Relaxed structures from a DFT study of H2 adsorbed on Ru(10-15) precovered with 2.4 PhEt per nm²

They can include metastable forms and reference structures, such as a clean host or a free molecule. Learned potentials proposed many of the starting structures, and made any amorphous part.

A slab (C32H42Ru100), relaxed in rev-vdW-DF2 with the first 50 atoms held:
174
Lattice="14.2115 0 0 -6.4626 11.9131 0 0 0 25" pbc="T T F"
Ru 7.378 0.919 6
Ru 6.086 3.301 6
Ru 4.793 5.684 6
Ru 3.501 8.067 6
Ru 2.208 10.449 6
Ru 0.273 0.148 6.134
Ru -1.02 2.53 6.134
Ru -2.312 4.913 6.134
Ru -3.605 7.296 6.134
Ru -4.897 9.678 6.134
Ru 4.793 1.058 6.803
Ru 3.501 3.441 6.803
Ru 2.208 5.824 6.803
Ru 0.916 8.206 6.803
Ru -0.377 10.589 6.803
Ru 11.899 0.287 6.937
Ru 10.607 2.67 6.937
Ru 9.314 5.053 6.937
Ru 8.022 7.435 6.937
Ru 6.729 9.818 6.937
Ru 2.208 1.198 7.607
Ru 0.916 3.581 7.607
Ru -0.377 5.963 7.607
Ru -1.669 8.346 7.607
Ru -2.962 10.729 7.607
Ru 9.314 0.427 7.741
Ru 8.022 2.81 7.741
Ru 6.729 5.192 7.741
Ru 5.437 7.575 7.741
Ru 4.144 9.957 7.741
Ru -0.377 1.338 8.411
Ru -1.669 3.72 8.411
Ru -2.962 6.103 8.411
Ru -4.254 8.485 8.411
Ru -5.547 10.868 8.411
Ru 6.729 0.567 8.544
Ru 5.437 2.949 8.544
Ru 4.144 5.332 8.544
Ru 2.852 7.714 8.544
Ru 1.559 10.097 8.544
Ru 11.25 1.477 9.214
Ru 9.957 3.86 9.214
Ru 8.665 6.242 9.214
Ru 7.372 8.625 9.214
Ru 6.08 11.008 9.214
Ru 4.144 0.706 9.348
Ru 2.852 3.089 9.348
Ru 1.559 5.471 9.348
Ru 0.267 7.854 9.348
Ru -1.026 10.237 9.348
Ru 8.671 1.627 10.011
Ru 7.376 3.996 10.018
Ru 6.084 6.385 10.007
Ru 4.79 8.764 10.006
Ru 3.498 11.149 10.004
Ru 1.563 0.853 10.136
Ru 0.278 3.235 10.128
Ru -1.007 5.613 10.12
Ru -2.318 8.008 10.11
Ru -3.592 10.38 10.141
Ru 6.079 1.763 10.781
Ru 4.795 4.142 10.759
Ru 3.5 6.509 10.764
Ru 2.214 8.92 10.761
Ru 0.916 11.286 10.779
Ru 13.182 0.991 10.927
Ru 11.885 3.36 10.928
Ru 10.58 5.761 10.934
Ru 9.312 8.124 10.925
Ru 8.012 10.5 10.948
Ru 3.458 1.887 11.626
Ru 2.179 4.269 11.644
Ru 0.89 6.651 11.605
Ru -0.399 9.027 11.634
Ru 10.577 1.106 11.739
Ru 9.294 3.502 11.726
Ru 7.981 5.873 11.723
Ru 6.707 8.277 11.709
Ru 5.419 10.639 11.696
Ru -1.706 11.432 11.654
Ru -0.431 4.412 12.312
Ru -2.986 9.196 12.338
Ru -4.277 11.549 12.327
Ru 0.869 2.041 12.407
Ru 5.408 5.999 12.448
Ru -1.664 6.756 12.365
Ru 8.004 1.224 12.451
Ru 6.666 3.607 12.535
Ru 4.139 8.398 12.522
Ru 2.798 10.818 12.474
Ru 11.24 4.551 13.07
Ru 7.409 11.734 13.111
Ru 12.528 2.238 13.161
Ru 2.815 6.177 13.231
Ru 9.993 6.942 13.154
Ru 8.706 9.325 13.168
Ru 0.255 10.942 13.192
Ru 5.44 1.342 13.334
Ru 4.126 3.831 13.282
Ru 1.539 8.615 13.295
H -0.739 7.48 13.664
H -1.106 6.656 13.985
C 4.321 9.065 14.615
H 5.213 9.698 14.627
C 0.758 2.027 14.682
C 6.691 3.603 14.8
C 4.446 7.658 14.808
H 9.042 2.276 14.851
H 1.755 2.445 14.857
H 7.568 4.245 14.921
H 0.789 4.717 14.86
H 7.731 6.177 14.902
C 8.482 6.967 14.943
H 5.448 7.239 14.923
C 3.031 9.698 14.85
C 0.593 0.595 14.953
C -0.355 2.903 15.027
C 8.013 8.342 15.04
H 3.031 10.788 14.998
C 6.904 2.204 15.129
C 5.389 4.19 15.118
C -3.438 7.689 15.126
C -3.881 9.066 15.079
C 13.506 0.05 15.22
H 1.496 0.053 15.24
C 12.374 0.947 15.161
C 3.315 6.844 15.199
H -3.128 9.855 15.173
H 11.377 0.538 15.338
H 8.417 0.684 15.296
C 4.475 1.902 15.321
C 12.578 2.351 15.331
H 11.184 4.969 15.295
C 9.827 6.628 15.286
H -2.387 7.502 15.339
C 2.023 7.511 15.296
H 6.961 8.522 15.258
C 8.964 9.372 15.316
C 4.277 3.345 15.389
H -0.877 4.964 15.413
H 5.375 5.229 15.447
C 1.916 8.952 15.361
C 5.802 1.377 15.476
C 8.301 1.763 15.492
C -0.007 4.294 15.503
H 3.632 1.258 15.579
H 9.482 4.536 15.594
H 1.197 6.941 15.732
H 0.568 10.578 15.664
H 6.908 10.993 15.705
H 11.797 2.974 15.771
C 10.249 5.291 15.824
H 3.493 5.966 15.828
H -5.528 10.291 15.818
H 5.972 0.406 15.947
H 3.394 3.738 15.902
H -0.073 9.003 16.158
C 0.839 9.625 16.17
C 8.59 2.045 16.977
C 0.463 4.254 16.968
H 1.333 3.591 17.09
H 9.627 1.771 17.23
H 8.449 3.11 17.215
H 0.749 5.258 17.319
C 10.546 5.315 17.329
H 7.915 1.466 17.625
H -0.337 3.879 17.625
H -2.87 6.039 17.56
C 1.272 9.916 17.613
H 2.162 10.562 17.632
H 10.868 4.325 17.687
H 9.648 5.608 17.894
H 1.522 8.983 18.14
H 0.47 10.421 18.173

A slab (C32H42Ru100), relaxed in rev-vdW-DF2 with the first 50 atoms held:
174
Lattice="14.2115 0 0 -6.4626 11.9131 0 0 0 25" pbc="T T F"
Ru 7.378 0.919 6
Ru 6.086 3.301 6
Ru 4.793 5.684 6
Ru 3.501 8.067 6
Ru 2.208 10.449 6
Ru 0.273 0.148 6.134
Ru -1.02 2.53 6.134
Ru -2.312 4.913 6.134
Ru -3.605 7.296 6.134
Ru -4.897 9.678 6.134
Ru 4.793 1.058 6.803
Ru 3.501 3.441 6.803
Ru 2.208 5.824 6.803
Ru 0.916 8.206 6.803
Ru -0.377 10.589 6.803
Ru 11.899 0.287 6.937
Ru 10.607 2.67 6.937
Ru 9.314 5.053 6.937
Ru 8.022 7.435 6.937
Ru 6.729 9.818 6.937
Ru 2.208 1.198 7.607
Ru 0.916 3.581 7.607
Ru -0.377 5.963 7.607
Ru -1.669 8.346 7.607
Ru -2.962 10.729 7.607
Ru 9.314 0.427 7.741
Ru 8.022 2.81 7.741
Ru 6.729 5.192 7.741
Ru 5.437 7.575 7.741
Ru 4.144 9.957 7.741
Ru -0.377 1.338 8.411
Ru -1.669 3.72 8.411
Ru -2.962 6.103 8.411
Ru -4.254 8.485 8.411
Ru -5.547 10.868 8.411
Ru 6.729 0.567 8.544
Ru 5.437 2.949 8.544
Ru 4.144 5.332 8.544
Ru 2.852 7.714 8.544
Ru 1.559 10.097 8.544
Ru 11.25 1.477 9.214
Ru 9.957 3.86 9.214
Ru 8.665 6.242 9.214
Ru 7.372 8.625 9.214
Ru 6.08 11.008 9.214
Ru 4.144 0.706 9.348
Ru 2.852 3.089 9.348
Ru 1.559 5.471 9.348
Ru 0.267 7.854 9.348
Ru -1.026 10.237 9.348
Ru 8.663 1.614 10.017
Ru 7.376 4.003 9.998
Ru 6.086 6.39 10.002
Ru 4.795 8.763 9.998
Ru 3.496 11.151 9.994
Ru 1.567 0.855 10.116
Ru 0.269 3.228 10.127
Ru -1.021 5.614 10.137
Ru -2.306 7.995 10.113
Ru -3.59 10.386 10.129
Ru 6.081 1.762 10.782
Ru 4.792 4.143 10.795
Ru 3.492 6.52 10.753
Ru 2.201 8.91 10.791
Ru 0.914 11.293 10.776
Ru 13.179 0.978 10.916
Ru 11.876 3.362 10.931
Ru 10.598 5.766 10.925
Ru 9.303 8.112 10.948
Ru 8.004 10.517 10.924
Ru 2.219 4.275 11.622
Ru 0.904 6.675 11.636
Ru -1.696 11.417 11.613
Ru 10.58 1.111 11.71
Ru 3.472 1.889 11.659
Ru 9.28 3.486 11.703
Ru 7.998 5.882 11.715
Ru 6.732 8.277 11.688
Ru -0.409 9.04 11.657
Ru 5.395 10.645 11.723
Ru -2.995 9.197 12.313
Ru -4.281 11.525 12.32
Ru 0.88 1.969 12.426
Ru 6.697 3.638 12.443
Ru -0.461 4.395 12.38
Ru -1.696 6.825 12.374
Ru 2.82 10.78 12.439
Ru 5.419 6.032 12.521
Ru 4.096 8.392 12.481
Ru 8.01 1.265 12.57
H 1.218 3.752 13.012
Ru 12.549 2.187 13.127
Ru 11.23 4.59 13.113
H -0.076 6.093 13.092
Ru 8.729 9.359 13.064
Ru 7.392 11.657 13.133
Ru 4.192 3.813 13.246
Ru 9.988 7.019 13.22
Ru 1.585 8.579 13.245
Ru 5.383 1.474 13.286
Ru 2.805 6.155 13.311
Ru 0.295 10.854 13.292
C 5.626 7.48 14.49
H 6.611 7.953 14.461
C 4.467 8.335 14.618
C 8.562 0.788 14.723
C 0.907 1.842 14.655
C 7.826 2.007 14.732
C 5.549 6.075 14.72
H 9.652 0.835 14.782
H 8.382 2.942 14.791
C 0.867 0.402 14.914
H 1.858 2.345 14.871
C -0.312 2.594 14.946
H 8.273 5.084 14.851
C -2.466 6.647 14.922
H -1.478 7.122 14.898
H 4.634 9.381 14.893
H 6.45 5.542 15.026
C 9.264 5.524 14.963
C 3.209 7.714 15.045
C 6.42 2.027 15.132
C 10.386 4.618 15.122
C -2.526 5.211 15.134
C 4.255 5.476 15.065
C 1.435 11.455 15.103
H -4.64 11.811 15.09
C 12.659 0.495 15.202
H -0.19 3.655 15.168
H -2.432 9.323 15.186
C 12.678 1.935 15.269
C 9.357 6.905 15.314
C -3.559 7.513 15.271
C 7.409 11.646 15.294
C 5.738 0.793 15.396
C 3.133 6.324 15.417
H 8.103 9.621 15.434
C 0.032 11.467 15.384
H 5.257 11.892 15.418
H 10.205 3.615 15.514
H 0.406 6.811 15.454
H 2.444 8.388 15.473
H 2.056 10.651 15.504
H 6.035 2.951 15.574
H 4.274 4.49 15.567
H -1.668 4.713 15.582
H 8.477 7.46 15.644
H -4.103 9.554 15.691
H 3.808 1.647 15.813
H 11.863 2.46 15.771
C -3.237 8.884 15.805
H 6.427 9.857 15.939
H -0.408 10.605 15.9
H -2.593 11.795 15.891
H 1.843 4.747 16.045
C 7.428 10.311 15.989
C 4.427 0.798 16.149
C 2.081 5.779 16.361
C 0.8 6.6 16.461
H 0.029 6.06 17.03
H 0.967 7.564 16.965
C -2.803 8.82 17.276
H 2.539 5.687 17.365
H -1.901 8.198 17.392
C 7.887 10.413 17.448
H -5.312 10.84 17.516
C 4.632 0.878 17.67
H -2.577 9.825 17.665
H 5.144 1.812 17.948
H -3.595 8.383 17.903
H 7.9 9.423 17.929
H 5.248 0.041 18.032
H 7.209 11.065 18.021
H 3.667 0.848 18.198

A slab (C32H42Ru100), relaxed in rev-vdW-DF2 with the first 50 atoms held:
174
Lattice="14.2115 0 0 -6.4626 11.9131 0 0 0 25" pbc="T T F"
Ru 7.378 0.919 6
Ru 6.086 3.301 6
Ru 4.793 5.684 6
Ru 3.501 8.067 6
Ru 2.208 10.449 6
Ru 0.273 0.148 6.134
Ru -1.02 2.53 6.134
Ru -2.312 4.913 6.134
Ru -3.605 7.296 6.134
Ru -4.897 9.678 6.134
Ru 4.793 1.058 6.803
Ru 3.501 3.441 6.803
Ru 2.208 5.824 6.803
Ru 0.916 8.206 6.803
Ru -0.377 10.589 6.803
Ru 11.899 0.287 6.937
Ru 10.607 2.67 6.937
Ru 9.314 5.053 6.937
Ru 8.022 7.435 6.937
Ru 6.729 9.818 6.937
Ru 2.208 1.198 7.607
Ru 0.916 3.581 7.607
Ru -0.377 5.963 7.607
Ru -1.669 8.346 7.607
Ru -2.962 10.729 7.607
Ru 9.314 0.427 7.741
Ru 8.022 2.81 7.741
Ru 6.729 5.192 7.741
Ru 5.437 7.575 7.741
Ru 4.144 9.957 7.741
Ru -0.377 1.338 8.411
Ru -1.669 3.72 8.411
Ru -2.962 6.103 8.411
Ru -4.254 8.485 8.411
Ru -5.547 10.868 8.411
Ru 6.729 0.567 8.544
Ru 5.437 2.949 8.544
Ru 4.144 5.332 8.544
Ru 2.852 7.714 8.544
Ru 1.559 10.097 8.544
Ru 11.25 1.477 9.214
Ru 9.957 3.86 9.214
Ru 8.665 6.242 9.214
Ru 7.372 8.625 9.214
Ru 6.08 11.008 9.214
Ru 4.144 0.706 9.348
Ru 2.852 3.089 9.348
Ru 1.559 5.471 9.348
Ru 0.267 7.854 9.348
Ru -1.026 10.237 9.348
Ru 8.67 1.617 10.027
Ru 7.376 4.003 10.004
Ru 6.084 6.381 10.005
Ru 4.789 8.764 10.003
Ru 3.5 11.154 10.006
Ru 1.57 0.853 10.126
Ru 0.28 3.239 10.129
Ru -1.02 5.615 10.117
Ru -2.308 8.002 10.124
Ru -3.604 10.389 10.142
Ru 6.092 1.76 10.771
Ru 4.792 4.13 10.772
Ru 3.505 6.536 10.765
Ru 2.215 8.906 10.782
Ru 0.909 11.289 10.78
Ru 13.183 0.973 10.927
Ru 11.88 3.37 10.921
Ru 10.585 5.735 10.905
Ru 9.296 8.136 10.922
Ru 8.017 10.523 10.926
Ru 3.468 1.887 11.65
Ru 2.164 4.272 11.623
Ru 0.892 6.649 11.63
Ru -0.414 9.037 11.642
Ru -1.721 11.425 11.627
Ru 10.59 1.119 11.711
Ru 9.279 3.505 11.739
Ru 8.013 5.889 11.725
Ru 6.711 8.259 11.697
Ru 5.409 10.636 11.735
Ru 0.854 2.055 12.318
Ru -0.408 4.376 12.329
Ru -2.995 9.169 12.324
Ru 6.702 3.627 12.446
Ru -1.705 6.772 12.36
Ru -4.291 11.559 12.42
Ru 5.437 6.029 12.528
Ru 4.096 8.436 12.487
Ru 2.833 10.756 12.45
Ru 8.005 1.235 12.553
Ru 12.565 2.186 13.062
Ru 11.297 4.525 13.137
Ru 9.944 6.935 13.107
Ru 8.686 9.35 13.117
Ru 4.104 3.815 13.233
Ru 1.547 8.58 13.195
Ru 7.357 11.758 13.15
Ru 5.415 1.475 13.285
Ru 2.793 6.232 13.28
Ru 0.259 10.866 13.283
C -1.324 6.717 14.524
C 5.615 6.819 14.593
H -0.348 7.206 14.602
H 6.506 7.45 14.591
C -4.392 11.462 14.723
H 10.608 0.824 14.755
C 8.074 1.689 14.77
H 2.326 2.237 14.818
H 8.821 2.487 14.825
C -1.394 5.281 14.751
C 5.754 5.417 14.794
C -2.496 7.504 14.778
C 4.322 7.452 14.806
H 3.815 11.009 14.8
C 8.517 0.349 14.932
H -0.439 4.748 14.871
H 6.769 5.027 14.924
H -2.344 8.582 14.89
H -3.36 11.786 14.901
C 1.037 0.525 15.021
H 4.316 8.539 14.981
C -4.699 10.055 15.015
C 6.688 2.032 15.07
C 9.968 0.068 15.24
C 4.622 4.59 15.176
C 10.425 5.451 15.235
C -3.731 6.899 15.184
C 8.164 9.632 15.218
C 7.113 10.629 15.153
C 1.097 11.221 15.242
C 13.919 0.096 15.31
H 0.659 2.637 15.268
C 11.624 4.655 15.25
C 3.331 5.256 15.299
C 3.211 6.694 15.323
C -0.304 11.54 15.346
C 5.742 1.014 15.388
C 1.471 1.909 15.44
H 12.349 2.649 15.42
H 6.511 3.048 15.412
H -3.89 9.451 15.418
H 6.086 10.316 15.351
H 9.508 4.991 15.614
H 1.804 8.29 15.591
H 13.203 0.805 15.731
H 9.74 7.475 15.742
H 7.949 8.673 15.699
H 1.482 10.313 15.709
H 4.796 3.723 15.821
H 2.517 4.689 15.761
H -0.979 10.792 15.772
H 4.821 1.274 15.92
H 10.703 2.888 16.033
C 11.701 3.352 15.998
C 2.14 7.375 16.135
H 1.256 6.72 16.204
C 10.204 0.041 16.76
C 1.871 1.911 16.925
H 4.806 11.784 16.985
H 2.683 1.193 17.118
H 9.903 0.994 17.221
H 2.218 2.908 17.239
H 3.162 11.153 17.244
C 12.27 3.501 17.415
H -0.928 3.929 17.389
H -1.296 7.152 17.424
C 2.618 7.773 17.537
H 3.484 8.45 17.48
H 1.019 1.63 17.564
H 12.321 2.527 17.925
H 11.638 4.171 18.017
H 2.923 6.884 18.109
H 1.819 8.283 18.095
H -1.11 7.193 18.152

A slab (C32H42Ru100), relaxed in rev-vdW-DF2 with the first 50 atoms held:
174
Lattice="14.2115 0 0 -6.4626 11.9131 0 0 0 25" pbc="T T F"
Ru 7.378 0.919 6
Ru 6.086 3.301 6
Ru 4.793 5.684 6
Ru 3.501 8.067 6
Ru 2.208 10.449 6
Ru 0.273 0.148 6.134
Ru -1.02 2.53 6.134
Ru -2.312 4.913 6.134
Ru -3.605 7.296 6.134
Ru -4.897 9.678 6.134
Ru 4.793 1.058 6.803
Ru 3.501 3.441 6.803
Ru 2.208 5.824 6.803
Ru 0.916 8.206 6.803
Ru -0.377 10.589 6.803
Ru 11.899 0.287 6.937
Ru 10.607 2.67 6.937
Ru 9.314 5.053 6.937
Ru 8.022 7.435 6.937
Ru 6.729 9.818 6.937
Ru 2.208 1.198 7.607
Ru 0.916 3.581 7.607
Ru -0.377 5.963 7.607
Ru -1.669 8.346 7.607
Ru -2.962 10.729 7.607
Ru 9.314 0.427 7.741
Ru 8.022 2.81 7.741
Ru 6.729 5.192 7.741
Ru 5.437 7.575 7.741
Ru 4.144 9.957 7.741
Ru -0.377 1.338 8.411
Ru -1.669 3.72 8.411
Ru -2.962 6.103 8.411
Ru -4.254 8.485 8.411
Ru -5.547 10.868 8.411
Ru 6.729 0.567 8.544
Ru 5.437 2.949 8.544
Ru 4.144 5.332 8.544
Ru 2.852 7.714 8.544
Ru 1.559 10.097 8.544
Ru 11.25 1.477 9.214
Ru 9.957 3.86 9.214
Ru 8.665 6.242 9.214
Ru 7.372 8.625 9.214
Ru 6.08 11.008 9.214
Ru 4.144 0.706 9.348
Ru 2.852 3.089 9.348
Ru 1.559 5.471 9.348
Ru 0.267 7.854 9.348
Ru -1.026 10.237 9.348
Ru 8.67 1.617 10.028
Ru 7.375 4.003 10.004
Ru 6.083 6.381 10.005
Ru 4.789 8.764 10.002
Ru 3.5 11.154 10.007
Ru 1.57 0.854 10.126
Ru 0.279 3.24 10.129
Ru -1.021 5.617 10.12
Ru -2.309 8.001 10.126
Ru -3.604 10.388 10.14
Ru 6.092 1.76 10.773
Ru 4.792 4.13 10.771
Ru 3.504 6.536 10.766
Ru 2.215 8.906 10.782
Ru 0.909 11.29 10.78
Ru 13.183 0.972 10.926
Ru 11.879 3.37 10.921
Ru 10.586 5.734 10.905
Ru 9.295 8.135 10.92
Ru 8.016 10.523 10.926
Ru 3.468 1.887 11.65
Ru 2.163 4.273 11.623
Ru 0.891 6.649 11.63
Ru -0.413 9.035 11.643
Ru -1.722 11.423 11.626
Ru 10.59 1.118 11.711
Ru 9.279 3.505 11.74
Ru 8.012 5.886 11.724
Ru 6.711 8.259 11.697
Ru 5.409 10.636 11.734
Ru 0.853 2.054 12.317
Ru -0.412 4.376 12.329
Ru -2.995 9.169 12.322
Ru 6.702 3.627 12.447
Ru -1.708 6.778 12.374
Ru -4.292 11.562 12.415
Ru 5.436 6.027 12.528
Ru 4.097 8.436 12.487
Ru 2.833 10.756 12.45
Ru 8.004 1.235 12.556
Ru 12.563 2.183 13.061
Ru 11.302 4.524 13.139
Ru 9.922 6.92 13.102
Ru 8.693 9.349 13.116
Ru 4.102 3.814 13.233
Ru 1.549 8.58 13.196
Ru 7.36 11.76 13.152
Ru 5.413 1.474 13.286
Ru 2.793 6.234 13.282
Ru 0.26 10.864 13.282
C -1.259 6.672 14.531
C 5.628 6.802 14.594
H -0.262 7.12 14.589
H 6.525 7.423 14.594
C -4.392 11.49 14.711
H 10.6 0.858 14.757
C 8.058 1.693 14.775
H 2.252 2.273 14.816
H 8.796 2.498 14.833
C -1.382 5.238 14.754
C 5.752 5.397 14.796
C 4.34 7.447 14.804
C -2.397 7.502 14.754
H 3.828 11.039 14.77
C 8.515 0.357 14.928
H -0.447 4.675 14.89
H 6.763 4.997 14.925
H -2.216 8.577 14.853
H -3.369 11.842 14.888
C 1.011 0.525 15.017
H 4.344 8.534 14.974
C -4.656 10.075 15
C 6.668 2.02 15.079
C -3.664 6.943 15.147
C 9.97 0.085 15.23
C 4.611 4.583 15.179
C 10.443 5.499 15.225
C 8.222 9.614 15.223
C 7.144 10.582 15.156
C 1.106 11.218 15.237
C 13.908 0.059 15.314
H 0.58 2.623 15.286
C 11.612 4.658 15.253
C 3.327 5.261 15.301
C 3.222 6.7 15.324
H 6.126 10.24 15.35
C -0.297 11.52 15.347
C 5.732 0.988 15.387
C 1.413 1.916 15.444
H 6.48 3.03 15.432
H -3.82 9.489 15.375
H 12.266 2.63 15.462
H 9.512 5.079 15.618
H 1.832 8.309 15.607
H 13.172 0.746 15.738
H 9.841 7.548 15.719
H 8.034 8.651 15.706
H 1.503 10.312 15.7
H 4.776 3.713 15.823
H 2.509 4.702 15.765
H -0.963 10.764 15.775
H 4.807 1.237 15.917
C 11.643 3.366 16.025
H 10.629 2.938 16.066
C 2.164 7.389 16.145
H 1.275 6.742 16.22
C 10.211 0.03 16.747
C 1.827 1.92 16.926
H 4.815 11.782 16.967
H 2.659 1.222 17.107
H 9.899 0.97 17.23
H 2.15 2.924 17.243
H 3.181 11.125 17.216
C 12.214 3.525 17.44
H -0.97 3.917 17.407
H -1.241 7.19 17.418
C 2.656 7.777 17.545
H 3.526 8.449 17.486
H 0.988 1.614 17.569
H 12.233 2.56 17.969
H 11.604 4.228 18.028
H 2.961 6.882 18.11
H -1.071 7.245 18.148
H 1.865 8.288 18.114

A slab (C32H42Ru100), relaxed in rev-vdW-DF2 with the first 50 atoms held:
174
Lattice="14.2115 0 0 -6.4626 11.9131 0 0 0 25" pbc="T T F"
Ru 7.378 0.919 6
Ru 6.086 3.301 6
Ru 4.793 5.684 6
Ru 3.501 8.067 6
Ru 2.208 10.449 6
Ru 0.273 0.148 6.134
Ru -1.02 2.53 6.134
Ru -2.312 4.913 6.134
Ru -3.605 7.296 6.134
Ru -4.897 9.678 6.134
Ru 4.793 1.058 6.803
Ru 3.501 3.441 6.803
Ru 2.208 5.824 6.803
Ru 0.916 8.206 6.803
Ru -0.377 10.589 6.803
Ru 11.899 0.287 6.937
Ru 10.607 2.67 6.937
Ru 9.314 5.053 6.937
Ru 8.022 7.435 6.937
Ru 6.729 9.818 6.937
Ru 2.208 1.198 7.607
Ru 0.916 3.581 7.607
Ru -0.377 5.963 7.607
Ru -1.669 8.346 7.607
Ru -2.962 10.729 7.607
Ru 9.314 0.427 7.741
Ru 8.022 2.81 7.741
Ru 6.729 5.192 7.741
Ru 5.437 7.575 7.741
Ru 4.144 9.957 7.741
Ru -0.377 1.338 8.411
Ru -1.669 3.72 8.411
Ru -2.962 6.103 8.411
Ru -4.254 8.485 8.411
Ru -5.547 10.868 8.411
Ru 6.729 0.567 8.544
Ru 5.437 2.949 8.544
Ru 4.144 5.332 8.544
Ru 2.852 7.714 8.544
Ru 1.559 10.097 8.544
Ru 11.25 1.477 9.214
Ru 9.957 3.86 9.214
Ru 8.665 6.242 9.214
Ru 7.372 8.625 9.214
Ru 6.08 11.008 9.214
Ru 4.144 0.706 9.348
Ru 2.852 3.089 9.348
Ru 1.559 5.471 9.348
Ru 0.267 7.854 9.348
Ru -1.026 10.237 9.348
Ru 8.67 1.616 10.027
Ru 7.375 4.001 10.003
Ru 6.084 6.384 10.008
Ru 4.789 8.764 10.008
Ru 3.502 11.155 10.009
Ru 1.573 0.853 10.125
Ru 0.278 3.238 10.128
Ru -1.024 5.622 10.121
Ru -2.311 7.997 10.127
Ru -3.601 10.384 10.135
Ru 6.092 1.76 10.765
Ru 4.789 4.134 10.772
Ru 3.502 6.536 10.765
Ru 2.213 8.905 10.781
Ru 0.913 11.289 10.777
Ru 13.179 0.958 10.941
Ru 11.872 3.367 10.926
Ru 10.588 5.738 10.916
Ru 9.29 8.139 10.925
Ru 8.019 10.526 10.933
Ru 3.471 1.901 11.639
Ru 2.162 4.276 11.622
Ru 0.89 6.649 11.633
Ru -0.413 9.035 11.643
Ru -1.721 11.414 11.617
Ru 10.587 1.116 11.718
Ru 9.274 3.503 11.735
Ru 8.009 5.878 11.719
Ru 6.717 8.256 11.691
Ru 5.401 10.648 11.729
Ru 0.853 2.053 12.312
Ru -0.417 4.376 12.319
Ru -2.991 9.173 12.319
Ru -4.249 11.59 12.35
Ru 6.698 3.622 12.445
Ru -1.711 6.787 12.418
Ru 7.985 1.228 12.543
Ru 5.437 6.026 12.527
Ru 4.086 8.435 12.486
Ru 2.833 10.756 12.451
Ru 12.574 2.192 13.059
Ru 11.299 4.533 13.143
Ru 9.901 6.929 13.107
Ru 8.721 9.367 13.126
Ru 4.109 3.821 13.237
Ru 1.547 8.578 13.195
Ru 7.415 11.782 13.197
Ru 5.414 1.447 13.271
Ru 2.793 6.233 13.292
Ru 0.257 10.855 13.285
C -1.226 6.499 14.598
H -0.171 6.781 14.625
C 5.6 6.828 14.584
H 6.478 7.474 14.576
H 3.18 2.288 14.659
C -2.218 7.498 14.747
H 2.432 0.253 14.806
C 8.019 1.579 14.783
H 8.781 2.361 14.838
C 5.776 5.43 14.787
C 4.29 7.426 14.81
H -1.904 8.545 14.824
C -4.97 11.598 14.849
H 10.517 0.714 14.889
C -1.571 5.1 14.867
H 6.798 5.056 14.913
C 8.435 0.237 15
H 4.245 8.51 14.987
H 5.97 9.594 14.999
C 6.909 10.144 15.048
H 3.733 10.891 14.974
C 6.639 1.951 15.077
H 0.96 2.453 15.147
H -0.737 4.43 15.107
C -3.576 7.143 15.096
C -4.862 10.159 15.065
C 0.299 0.404 15.226
C 4.664 4.584 15.175
C 10.3 5.745 15.2
C 8.14 9.408 15.208
C 11.317 4.723 15.286
C 3.357 5.213 15.306
C 3.204 6.646 15.345
C 1.002 11.129 15.294
C -0.396 11.466 15.335
C 6.848 11.544 15.291
C 5.671 0.947 15.377
H 2.945 2.334 15.393
H 6.485 2.971 15.419
H -3.896 9.777 15.4
C 3.407 11.875 15.368
H 12.379 0.103 15.592
H 9.311 5.485 15.59
H -0.684 2.223 15.729
H 11.574 2.63 15.712
H -4.175 7.858 15.655
H 1.782 8.214 15.68
H 8.112 8.414 15.659
H -1.1 10.727 15.727
C 0.336 1.804 15.781
H 4.861 3.722 15.818
H 2.563 4.62 15.771
H 1.36 10.208 15.759
H 4.747 1.214 15.898
H 10.001 3.285 16.162
C 11.078 3.514 16.155
C 2.149 7.299 16.199
H 1.278 6.629 16.287
C 3.549 11.901 16.902
C 0.83 1.831 17.233
H 4.588 11.712 17.212
H 9.704 0.965 17.304
H 1.842 1.406 17.311
H 2.916 11.133 17.371
H 3.518 8.374 17.52
H 0.864 2.862 17.619
C 11.571 3.73 17.592
H -1.563 3.952 17.608
C 2.669 7.677 17.592
H 0.167 1.244 17.887
H 11.048 4.577 18.06
H 3.013 6.783 18.135
H 11.398 2.835 18.209
H 1.88 8.159 18.19
